First-principles data

ordered Mg0.6Zn0.4S0.2Te0.8 [Cm] was studied in PBEsol, where its enthalpy of formation equals -0.74 eV per atom.
Bi2BrS4Tm [P4/mmm] was studied in MACE-MPA-0 (machine-learned potential), where its enthalpy of formation equals -0.92 eV per atom.
Within optB88-vdW, C3GeSi [R-3m] (remark: doubtful: it includes the strain energy of another functional's geometry) is found to have an enthalpy of formation of 0.45 eV per atom.
Within OFR2, ordered In0.25Ga0.25Al0.5Sb0.75As0.25 [Cm] (remark: doubtful: it includes the strain energy of another functional's geometry) is found to have an enthalpy of formation of -0.03 eV per atom.
ordered Hf0.5Zr1.5Pt [P4mm] was studied in r2SCAN, where its enthalpy of formation equals -0.79 eV per atom.
BrCs2IORb2 [I4mm] was studied in PBEsol, where its enthalpy of formation equals -1.49 eV per atom.
Cl4Cs2InTl [P2/m] was studied in PBEsol, where its enthalpy of formation equals -1.43 eV per atom.
Within PBEsol, Al2SrTe4 [I422] is found to have an enthalpy of formation of -0.80 eV per atom.